ZrTiCu in #107 was studied in PET-OMat-S (machine-learned potential), where its average volume per atom equals 17.4 Å³ per atom.